First-principles data

With r2SCAN+rVV10, we obtain for the band of the antisymmetric N-C stretch of CH3 bonded to N (mixed with the rock of CH3 bonded to N; the 2nd highest in wavenumber of 3 such; one mode per cell) at the reacting site after the step Hf-O-H* + SiH(NMe2)3 → Hf-O-SiH(NMe2)2* + HNMe2 (earlier: HfCl4 binds at O-H and loses Cl as HCl, then H2O replaces the grafted group's Cl with OH, releasing HCl (three times)) on α-cristobalite SiO2(101) surface with 4.9 single silanol groups per nm² (1.6 nm² cell) (remark: not checked against measurements; the product may have lower forms) an absolute IR intensity A per cell (E-field perpendicular to the surface) of 14 km/mol.